| Compound | Symmetry | System | Method | Remark | Result |
|---|---|---|---|---|---|
| Pt(111)-supported Mg4 cluster | - | most stable configuration found, no reaction with the surface | RPBE | the same calculation in r2SCAN+rVV10 missed its lab check | binding energy per atom relative to isolated adatoms (positive = bound) -0.21 eV; detachment energy of one atom to an isolated adatom -0.41 eV; energy per atom relative to the bulk metal -1.12 eV; average binding energy per atom of the supported cluster, free-atom reference (positive = bound) 2.45 eV; fragmentation energy into adsorbed clusters of 2 and 2 atoms -0.35 eV |
| bare rutile SnO2(110) | - | etch step CCl4(g) → CCl3 (near the surface, with no covalent bond to it) + Cl (on 1 Sn), where the CCl3 is held as a cation (CCl4 breaking its C-Cl bond), 1.29 nm² cell | r2SCAN+rVV10 | not checked against measurements; sensitive to the slab's thickness; the product is barely a minimum | product energy minus the sum of the isolated reactant energies -0.58 eV |
| baddeleyite-type HfO2 | - | niobium-oxygen pair (Nb_Hf–O_i), charge 0, spin 1/2, about C1 symmetry, nucleus: O with 3 Hf at 2.05 to 2.10 Å, 4.4 Å from the atom with the most spin | PBEsol on HSE06 geometries | this charge is never the stable one; the sign means little, as η is near 1 | C_Q(¹⁷O) -0.63 MHz |
| amorphous In-Ga-Zn-O (In:Ga:Zn = 1:1:4) | - | O atom (bonded to 1 In, 1 Ga and 1 Zn; 3.42 Å from the defect) at interstitial H (charge -1; as a hydroxyl; nearest metals Zn at 2.4 Å, Ga at 2.6 Å, Zn at 2.6 Å, Ga at 2.7 Å and Zn at 2.8 Å) | LAK on r2SCAN geometries | such values missed their lab check; a learned potential made the glass; the structure isn't a minimum in HSE06; it may ionize in a larger cell; metals trap two of the electrons, and in HSE06 such forms are almost never as stable as charge +1; includes a lasting rearrangement of the glass | C_Q(¹⁷O) 4.82 MHz |
| rs-AlN with 8.33 cation% Be and 8.33 cation% Zr | - | zero pressure, one Al40Be4Zr4N48 SQS | r2SCAN+rVV10 | - | volume per cation 17.19 Å³ |
| gas-phase ligand-exchange reaction Ni(CH2CHCH2)2 + Ga(CH3)3 → Ni(CH2CHCH2)(CH3) + Ga(CH2CHCH2)(CH3)2 | - | - | collision-limit rate theory on PBE0-D3(BJ)//ωB97X-D3(BJ) | not checked against measurements; no saddle was found, and the real rate may be far lower | log10 k_∞ at 100 °C (upper limit, k_∞ in cm³ molecule⁻¹ s⁻¹) -28.0; log10 k_∞ at 200 °C (upper limit, k_∞ in cm³ molecule⁻¹ s⁻¹) -23.6; log10 k_∞ at 300 °C (upper limit, k_∞ in cm³ molecule⁻¹ s⁻¹) -20.7; log10 k_∞ at 400 °C (upper limit, k_∞ in cm³ molecule⁻¹ s⁻¹) -18.7 |
| interstitial Ag atom in the vicinity of the a-Al2O3/a-InGa3Zn2O8 interface | - | depth 1.5 Å in amorphous InGa3Zn2O8 measured from interface 2, bonds to 4 O in the +3 charge state and to 3 O and 1 Zn in the +1 state | DFT (r2SCAN) | one site in one model; a metastable level in HSE06; the glass itself may hold the carrier; includes a wider rearrangement of the stack; the defect moves or rebonds away from this site; not converged with the cell's size | (+3/+1) charge transition level above the VBM of amorphous InGa3Zn2O8 0.12 eV |
| Si(111) covered by 1 ML H (one per top Si atom) | - | etch step (*Si)3SiI + I(g) → (*Si)2SiI2 + *Si• (I• breaking the Si-Si back bond), lateral cell area of 1.15 nm² | RPBE//r2SCAN+rVV10 | not checked against measurements; without the halogen atom's spin-orbit coupling | energy of adsorption before the reaction step (negative if bound) -0.23 eV |
| MgO | Fm-3m, no. 225 | scandium-vacancy pair (ScMg–VMg), charge +2, spin 3/2, about C2v symmetry, nucleus: Mg with 6 O at 2.03 to 2.20 Å, 4.78 Å from the atom with the most spin, mean of 2 alike | PBEsol on HSE06 geometries | the isotropic part lacks core polarization | isotropic HFCC of magnesium-25 0.83 MHz; ²⁵Mg axial hyperfine parameter b (A∥ = a + 2b) -0.17 MHz |
| gaseous TiCl3(Me-amd) | - | name: trichloro(N,N'-dimethylacetamidinato)titanium | binary-encounter-Bethe (BEB) theory on Hartree-Fock orbitals with an ωB97M-V threshold | not checked against measurements | Maxwellian electron-impact ionization rate coefficient at T_e = 2 eV 4.8e-16 m³/s; Maxwellian electron-impact ionization rate coefficient at T_e = 3 eV 4.2e-15 m³/s; Maxwellian electron-impact ionization rate coefficient at T_e = 5 eV 2.9e-14 m³/s; Maxwellian electron-impact ionization rate coefficient at T_e = 10 eV 1.6e-13 m³/s |
| cubic diamond (C) | - | boron-carbon pair (B_C–C_i), charge-state-specific ground-state geometry | DFT (r2SCAN) | - | V_rel (q = 0) 11.7 Å³; lowest (most negative or least positive) strain derivative of the formation energy among defect orientations, (001) biaxial tension, q = 0 -710 meV/%; upper bound over defect orientations of the formation energy change per unit tensile biaxial strain in the (001) plane, defect charge 0 -338 meV/%; strain derivative of the defect formation energy for uniaxial stress along [110] (tensile strain positive), charge state 0, minimum over defect orientations -490 meV/%; highest slope of formation energy vs. tensile strain among defect orientations, uniaxial stress along [110], charge 0 -147 meV/% |
| dehydrated a-SiO2 (strained, exposed Si sites, 1.4 free OH nm⁻²) | - | Mg atom (bonded to 6 C, and to O of the surface) of intact adsorbed MgCp2, at a coverage of 0.69/nm² | PBEsol ΔSCF on r2SCAN+rVV10 geometries | its lab check passed, but had no case like this; one small patch, and a learned potential made the glass; the surface is metastable, as it has a lower form; partly dissociated, with a bond stretched by over 18%; its calibration, in a metal, may not carry over; at best metastable, as a reacted form is lower | Mg 2p3/2 binding energy (referenced to the vacuum level of the adsorbate-free surface, calibrated to one measured line) 57.07 eV |
| trigonal YOF | - | iron dopant on an yttrium site (FeY) | DD-RSH-CAM | this method missed its lab check on levels | 0–0 transition energy for hole capture starting from charge state -1 5.10 eV; reorganization energy for hole capture by the q = -1 defect 1.68 eV; mean phonon energy of the q → q + 1 hole-capture transition with q = -1 61 meV; S (Huang–Rhys, lower bound) for h⁺ capture at q = -1 27.7; classical nonradiative hole-trapping barrier (defect charge -1 before capture) 1.74 eV; emission peak energy for radiative hole capture in charge state -1 3.42 eV |
| the gas-phase abstraction Ga(CH3)3 + CF3 → Ga(CH2)(CH3)2 + CHF3 | - | - | PW6B95-D3(BJ)//ωB97X-D3(BJ) | the same calculation in ωB97M-V missed its lab check on activation energies | activation enthalpy ΔH‡ at 298 K for the doublet pathway from isolated reactants 27.0 kJ/mol |
| Cu at the grain boundary of a Σ5 (001) twist bicrystal of fcc Ir | - | on Ir sites, solute coverage 2.71 atoms/nm² | PBEsol + Landauer transport | the same calculation in r2SCAN missed its lab check on pure metals' clean boundaries; may not be converged | change in specific resistance relative to the clean grain boundary 0.128 fΩ m²; ASR (area-specific resistance) 0.729 fΩ m²; electron reflection coefficient R (mean) 59.8 %; areal Landauer conductance 0.8201 ×10¹⁵ S/m² |
| 4H-SiC | - | boron-magnesium pair (BC–MgSi), cubic-like C and Si lattice sites, q = -1: m_tot = 0 μ_B, q = -2: m_tot = 1 μ_B, metastable geometry used for q = -1 | DD-r2SCAN | such values missed their lab check | vertical PL energy, conduction band electron captured by the defect at q = -1 1.21 eV; vertical absorption energy for exciting an electron from the defect at charge -2 to the conduction band 2.05 eV; vertical luminescence energy for valence-band hole capture, initial defect charge -2 1.45 eV; E_abs for hole photoemission to the valence band from q = -1 (vertical) 2.30 eV |